{"compound": "amorphous Ga2O3", "system": "H atom (of a hydroxyl; nearest O at 1.012 and 2.56 Å; its O has Ga at 1.88 Å (which has 5 O), Ga at 1.92 Å (5 O)) at interstitial H (charge -1; as a hydroxyl; nearest metals Ga at 2.0 Å, Ga at 2.5 Å, Ga at 2.5 Å, Ga at 3.1 Å and Ga at 3.7 Å)", "method": "LAK on r²SCAN geometries", "remark": "such values missed their lab check, which had only other elements; a learned potential made the glass; metals trap two of the electrons, and in HSE06 such forms are almost never as stable as charge +1", "quadrupole coupling C_Q of ²H [MHz]": 0.187, "field-gradient asymmetry η": 0.08}
{"compound": "reaction MoCp(CO)2(NO)* → Mo(cyclo[CCHCHCHCH])(CO)2(NO)* + H* on Mo(110) precovered with 11.4 H per nm²", "system": "1.75 nm² cell", "method": "harmonic transition-state theory on r²SCAN+rVV10//rev-vdW-DF2", "remark": "the same calculation in rev-vdW-DF2 missed its lab check on clean surfaces' barriers; an adsorbed state may be short-lived; the barrier may be too high, as the path starts above the reactants' lowest state; may be too fast, as any rise to the separated fragments isn't counted", "log10 of the forward rate constant in s⁻¹ (200 °C)": -6.6, "log10 of the forward rate constant in s⁻¹ (300 °C)": -3.1, "log10 of the forward rate constant in s⁻¹ (400 °C)": -0.6}
{"compound": "non-crystalline InGaZnO₄", "system": "In atom (neighbours O at 2.11, 2.12 and 2.19 Å; H at 1.98 Å; nearest metal Zn at 2.99 Å; 1.94 Å from the defect) with the most spin in its sphere at an O vacancy holding one H (charge 0; as H on metal; the missing O was bonded to 2 In and 1 Zn; nearest metals In at 1.9 Å, In at 2.2 Å, Zn at 2.4 Å, Ga at 3.4 Å and Ga at 3.6 Å)", "method": "LAK on r²SCAN geometries", "remark": "not checked against measurements; a learned potential made the glass; it may ionize in a larger cell; the isotropic part lacks core polarization; this form is never the stable one in HSE06", "isotropic ¹¹⁵In hyperfine coupling [MHz]": 5196, "principal ¹¹⁵In hyperfine value (smallest in size) [MHz]": 5122, "principal ¹¹⁵In hyperfine value (middle in size) [MHz]": 5130, "principal ¹¹⁵In hyperfine value (largest in size) [MHz]": 5336}
{"compound": "HCOO adsorbed on Ru(101̄5)", "system": "1.35 nm² cell", "method": "r²SCAN+rVV10//rev-vdW-DF2", "mean formation energy per adsorbate (0.7 per nm², against H2O(g), CH4(g) and H2(g)) [eV]": 0.09, "mean formation energy per adsorbate (3.0 per nm², against H2O(g), CH4(g) and H2(g)) [eV]": 0.24, "mean formation energy per adsorbate (4.4 per nm², against H2O(g), CH4(g) and H2(g)) [eV]": 0.33, "mean formation energy per adsorbate (5.9 per nm², against H2O(g), CH4(g) and H2(g)) [eV]": 0.43, "mean formation energy per adsorbate (6.6 per nm², against H2O(g), CH4(g) and H2(g)) [eV]": 0.55, "mean formation energy per adsorbate (7.4 per nm², against H2O(g), CH4(g) and H2(g)) [eV]": 0.64}